Formula; Case; Theory; Remark; Result
polar o-phase of HfO2 (Pca2_1) with Sn substituting 3.12% of the cations and 3.12% of the O sites left vacant without charge compensation; stress-free, one quasi-random Hf31SnO62 cell, uniform polarization reversal through the tetragonal structure; LDA; not checked against measurements; "activation barrier for ferroelectric switching 48.3 meV per formula unit; total energy change on polarization reversal with the dopant configuration frozen 0.2 meV per formula unit; Ps along c (ΔP/2) 52.8 μC/cm²"
Sc-doped wurtzite AlN with Sc on 25% of cation sites; (0001) film at -2% biaxial strain, one quasi-random Al36Sc12N48 cell, uniform polarization reversal through the layered hexagonal structure; r2SCAN+rVV10; not checked against measurements; "activation barrier for ferroelectric switching 438.7 meV per formula unit; total energy change on polarization reversal with the dopant configuration frozen 4.2 meV per formula unit"
Ti-alloyed polar Pca2₁ ZrO2 with Ti on 12.5% of cation sites; stress-free, one quasi-random Zr28Ti4O64 cell, uniform polarization reversal with the polar and spacer layers swapping roles; PBEsol; "not checked against measurements; another path to the same state is lower"; activation barrier for ferroelectric switching 62.5 meV per formula unit
Ti,C-codoped wurtzite AlN with 4.17% of the cation sites occupied by Ti and 4.17% of the anion sites by C; stress-free, one quasi-random Al46Ti2C2N46 cell, lowest unconstrained path found for polarization reversal in 48 formula units; PBEsol; not checked against measurements; activation barrier for ferroelectric switching 88.1 meV per formula unit
Ti-alloyed polar Pca2₁ Hf0.5Zr0.5O2 with Ti on 18.8% of cation sites; stress-free, one quasi-random Hf13Zr13Ti6O64 cell, uniform polarization reversal with the polar and spacer layers swapping roles; r2SCAN; not checked against measurements; "activation barrier for ferroelectric switching 14.1 meV per formula unit; total energy change on polarization reversal with the dopant configuration frozen -11.1 meV per formula unit; Ps along c (ΔP/2) 40.9 μC/cm²"
polar Pca2₁ orthorhombic Hf0.75Zr0.25O2; stress-free, one quasi-random Hf24Zr8O64 cell, uniform polarization reversal with the polar and spacer layers swapping roles; HSE06 on r2SCAN+rVV10 geometries; "not checked against measurements; may be too low, as this method's own top may lie elsewhere; another path to the same state is lower"; activation barrier for ferroelectric switching 49.2 meV per formula unit
Ti-alloyed polar Pca2₁ HfO2 with Ti on 6.25% of cation sites; (111) film at -3% biaxial strain, one quasi-random Hf30Ti2O64 cell, lowest unconstrained path found for polarization reversal in 32 formula units; PBEsol; "not checked against measurements; the path passes a structure below both polar states"; activation barrier for ferroelectric switching 16.4 meV per formula unit
polar orthorhombic (Pca21) ZrO2 with Ca on 3.12% of the cation sites and compensating vacancies on 1.56% of the O sites; (001) film at 0% biaxial strain, one quasi-random Zr31CaO63 cell, uniform polarization reversal through the tetragonal structure; LDA; not checked against measurements; "activation barrier for ferroelectric switching 29.5 meV per formula unit; total energy change on polarization reversal with the dopant configuration frozen 13.2 meV per formula unit; Ps along c (ΔP/2) 51.0 μC/cm²"
La-doped wurtzite Al0.75Sc0.25N with La on 16.7% of cation sites; (0001) film at +1% biaxial strain, one quasi-random Al28Sc12La8N48 cell, uniform polarization reversal through the layered hexagonal structure; r2SCAN; not checked against measurements; "activation barrier for ferroelectric switching 265.5 meV per formula unit; total energy change on polarization reversal with the dopant configuration frozen -6.8 meV per formula unit; Ps along c (ΔP/2) 98.7 μC/cm²"
polar orthorhombic (Pca21) Hf0.5Zr0.5O2 with Ca on 3.12% of the cation sites and compensating vacancies on 1.56% of the O sites; (001) film at 0% biaxial strain, one quasi-random Zr16Hf15CaO63 cell, uniform polarization reversal through the tetragonal structure; r2SCAN+rVV10; not checked against measurements; "activation barrier for ferroelectric switching 49.6 meV per formula unit; total energy change on polarization reversal with the dopant configuration frozen 17.3 meV per formula unit; Ps along c (ΔP/2) 48.9 μC/cm²"
cation-deficient wurtzite Al0.67Sc0.33N with 2.08% of cation sites vacant to compensate Si on 6.25% of cation sites; stress-free, one quasi-random Al28Sc16Si3N48 cell, lowest unconstrained path found for polarization reversal in 48 formula units; r2SCAN+rVV10; not checked against measurements; activation barrier for ferroelectric switching 64.5 meV per formula unit
Hf0.5Zr0.5O2 (polar orthorhombic, No. 29) doped with Ga and Ta on 12.5% and 12.5% of the cation sites respectively; stress-free, one quasi-random Hf12Zr12Ga4Ta4O64 cell, uniform polarization reversal through the tetragonal structure; r2SCAN+rVV10; "not checked against measurements; the tetragonal structure is distorted"; "activation barrier for ferroelectric switching 19.5 meV per formula unit; total energy change on polarization reversal with the dopant configuration frozen -12.0 meV per formula unit; Ps along c (ΔP/2) 35.3 μC/cm²"
polar orthorhombic (Pca21) HfO2; (011) film at 0% biaxial strain, lowest unconstrained path found for polarization reversal in 32 formula units; r2SCAN+rVV10; not checked against measurements; activation barrier for ferroelectric switching 56.4 meV per formula unit
wurtzite AlN with Lu on 8.33% of the cation sites; (0001) film at +1% biaxial strain, one quasi-random Al44Lu4N48 cell, uniform polarization reversal through the layered hexagonal structure; r2SCAN+rVV10; not checked against measurements; "activation barrier for ferroelectric switching 328.3 meV per formula unit; total energy change on polarization reversal with the dopant configuration frozen 0.3 meV per formula unit; Ps along c (ΔP/2) 123.1 μC/cm²"
wurtzite Al0.75Sc0.25N with Ca on 2.08% of the cation sites and Hf on 2.08% of the cation sites; stress-free, one quasi-random Al34Sc12HfCaN48 cell, uniform polarization reversal through the layered hexagonal structure; HSE06 on r2SCAN+rVV10 geometries; not checked against measurements; activation barrier for ferroelectric switching 114.1 meV per formula unit
polar orthorhombic (Pca21) ZrO2 with Si on 6.25% of the cation sites; (111) film at -1% biaxial strain, one quasi-random Zr30Si2O64 cell, uniform polarization reversal with the polar and spacer layers swapping roles; r2SCAN; not checked against measurements; "activation barrier for ferroelectric switching 9.9 meV per formula unit; total energy change on polarization reversal with the dopant configuration frozen 2.5 meV per formula unit; Ps along c (ΔP/2) 38.1 μC/cm²"
cation-deficient wurtzite AlN with 6.25% of cation sites vacant to compensate Hf on 18.8% of cation sites; stress-free, one quasi-random Al36Hf9N48 cell, uniform polarization reversal through the layered hexagonal structure; PBEsol; not checked against measurements; "activation barrier for ferroelectric switching 70.5 meV per formula unit; total energy change on polarization reversal with the dopant configuration frozen 10.6 meV per formula unit; Ps along c (ΔP/2) 108.7 μC/cm²"
polar orthorhombic (Pca21) ZrO2 with Sn on 3.12% of the cation sites and uncompensated vacancies on 1.56% of the O sites; stress-free, one quasi-random Zr31SnO63 cell, uniform polarization reversal with oxygen crossing the cation planes, through Pbcm; HSE06 on r2SCAN+rVV10 geometries; not checked against measurements; activation barrier for ferroelectric switching 154.3 meV per formula unit
HfO2 (polar orthorhombic, No. 29) doped with La and Ta on 12.5% and 12.5% of the cation sites respectively; stress-free, one quasi-random Hf24La4Ta4O64 cell, lowest unconstrained path found for polarization reversal in 32 formula units; PBEsol; "not checked against measurements; the polar phase is strongly distorted; the saddle is unconfirmed"; activation barrier for ferroelectric switching 4.2 meV per formula unit
polar Pca2₁ orthorhombic Hf0.5Zr0.5O2; (001) film at 0% biaxial strain, one quasi-random Hf16Zr16O64 cell, uniform polarization reversal with oxygen crossing the cation planes, through Pbcm; r2SCAN+rVV10; not checked against measurements; "activation barrier for ferroelectric switching 150.5 meV per formula unit; Ps along c (ΔP/2) 67.3 μC/cm²"
polar Pca2₁ orthorhombic ZrO2; (001) film at -3% biaxial strain, uniform polarization reversal through the tetragonal structure; LDA; not checked against measurements; "activation barrier for ferroelectric switching 39.1 meV per formula unit; Ps along c (ΔP/2) 64.9 μC/cm²"
wurtzite GaN co-doped with Mg (25% of cation sites) and Si (25% of cation sites); stress-free, one quasi-random Ga24Mg12Si12N48 cell, lowest unconstrained path found for polarization reversal in 48 formula units; LDA; not checked against measurements; activation barrier for ferroelectric switching 108.8 meV per formula unit
HfO2 (polar orthorhombic, No. 29) doped with In and Nb on 6.25% and 6.25% of the cation sites respectively; stress-free, one quasi-random Hf28In2Nb2O64 cell, uniform polarization reversal with oxygen crossing the cation planes, through Pbcm; HSE06 on r2SCAN+rVV10 geometries; not checked against measurements; activation barrier for ferroelectric switching 186.0 meV per formula unit
w-GaN with 16.7% Sc on the cation sublattice, ordered as complete columns parallel to c; stress-free, Ga40Sc8N48 cell, uniform polarization reversal through the layered hexagonal structure; r2SCAN; not checked against measurements; "activation barrier for ferroelectric switching 353.6 meV per formula unit; total energy change on polarization reversal with the dopant configuration frozen 0.0 meV per formula unit"